r2SCAN+rVV10 predicts that tricarbonyl(trimethylenemethane)ruthenium adsorbed on Si0.5Ge0.5(100), with OH on each dimer's Si and H on its Ge, on alternate sides of the row (1.22 nm² cell) (remark: not checked against measurements; one random arrangement of the alloy) has a molecular adsorption energy (negative if bound) of -0.63 eV. rev-vdW-DF2//r2SCAN+rVV10 predicts that the reaction Ru(acac)2(CO)2 → C12H13O6Ru* + H* (by C-H scission, with the H going to the surface's N; Ru(acac)2(CO)2 = bis(acetylacetonato)dicarbonylruthenium) at a full inhibitor layer of butanethiol (bound by BuSH → C4H9S* + ½ H2; 5.6 per nm²), less one molecule per cell, on pristine (100) surface of TiN (lateral cell area: 1.78 nm²) (remark: not checked against measurements; from a constrained structure, not a true saddle; the reference layer relaxed to a lower form) has a transition-state energy (relative to the separated reactants) of 4.52 eV and a shift of the transition-state energy by the inhibitor (inhibited less uninhibited surface, each at its best site) of 6.05 eV. transition-state theory on r2SCAN+rVV10 gives the reaction Ru(tmm)(CO)3 → Ru(tmm)(CO)2* + CO (Ru(tmm)(CO)3 = tricarbonyl(trimethylenemethane)ruthenium) on OH-covered m-HfO2(-111) (terminal hydroxyls: 2.3 nm⁻², bridging hydroxyls: 2.3 nm⁻²) (supercell area 1.31 nm², p_gas = 10 Pa) (remark: this method missed its lab check on sticking probabilities) a log10 of the net rate per site in s⁻¹, ignoring competing reactions (150 °C) of -8.0, a log10 of the net rate per site in s⁻¹, ignoring competing reactions (250 °C) of -6.7, a log10 of the net rate per site in s⁻¹, ignoring competing reactions (350 °C) of -5.7 and a log10 of the net rate per site in s⁻¹, ignoring competing reactions (450 °C) of -5.0. r2SCAN+rVV10 gives the reaction [C2H5S]* + Hf(NMe2)4 → NMe2* + [C2H5S]Hf(NMe2)3 (Hf(NMe2)4 = tetrakis(dimethylamido)hafnium) at a full inhibitor layer of diethyl disulfide (bound by Et2S2 → 2 C2H5S*; 2.7 per nm²), less one molecule per cell, on bare W(110) surface (lateral cell area: 1.48 nm²) (remark: not checked against measurements; an unconfirmed saddle) a transition-state energy (relative to the separated reactants) of -0.22 eV and an activation barrier (from the adsorbed state) of 0.70 eV. transition-state theory on optB88-vdW//r2SCAN+rVV10 gives the reaction Hf(NEtMe)4 → C12H31HfN4* + H* (by C-H scission; Hf(NEtMe)4 = tetrakis(ethylmethylamido)hafnium) at a full inhibitor layer of pyridine (bound by pyridine → pyridine*; 2.5 per nm²) on bare Ru(0001) surface (supercell area 1.57 nm², p_gas = 10 Pa) (remark: not checked against measurements; the inhibitors move aside, over an unknown barrier; with estimated vibrations) a Arrhenius activation energy of the reaction from the adsorbed state (250 °C) of 0.68 eV and a log10 of the rate constant of the reaction from the adsorbed state in s⁻¹ (250 °C) of 3.2. optB88-vdW//r2SCAN+rVV10 predicts that (tert-butylimido)tris(dimethylamido)tantalum adsorbed on a full inhibitor layer of (dimethylamino)trimethylsilane (bound by SiMe3(NMe2) + H* → SiC3H9* + C2H7N; 2.8 per nm²) on amorphous SiO2 with 4.1 OH per 100 Å² of surface (lateral cell area: 1.45 nm²) (remark: not checked against measurements; one patch of a glass that a learned potential made; the slab has a lower form) has a molecular adsorption energy (negative if bound) of -0.94 eV. optB88-vdW//r2SCAN+rVV10 gives the reaction TiI4 → TiI3* + I* on bare Cu(111) (0.88 nm² cell) (remark: not checked against measurements) a reaction energy (from the separated reactants to the adsorbed products) of -2.29 eV. rev-vdW-DF2//r2SCAN+rVV10 gives the reaction MoCl5 → MoCl4* + Cl* at a full inhibitor layer of butanethiol (bound by BuSH → C4H9S* + H*; 4.4 per nm²), less one molecule per cell, on clean (010) surface of orthorhombic NiSi (Pnma, b < a and b < c) (lateral cell area: 1.13 nm²) (remark: not checked against measurements; an unconfirmed saddle; the reference layer relaxed to a lower form; the slab has a lower form) a transition-state energy (relative to the separated reactants) of -1.38 eV and an activation barrier (from the adsorbed state) of 0.19 eV.